Calculated properties

one Ru adatom on strained Cu(100) (εxx = εyy = +1.5%); r2SCAN+rVV10 (remark: this method missed its lab check on metal adatoms); adatom adsorption energy, E_ads = E(slab+atom) − E(slab) − E(atom) -3.909 eV
a single Mo adatom on Ru(0001) with Ag in a quarter of its top layer; DFT-PBEsol (remark: the same calculation in r2SCAN+rVV10 missed its lab check on metal adatoms; the added element's arrangement is assumed); adatom adsorption energy, E_ads = E(slab+atom) − E(slab) − E(atom) -6.428 eV
isolated Cu adatom on strained W(110) (in-plane εxx = εyy = −3%); DFT-PBEsol (remark: the same calculation in r2SCAN+rVV10 missed its lab check on metal adatoms); adatom adsorption energy, E_ads = E(slab+atom) − E(slab) − E(atom) -3.810 eV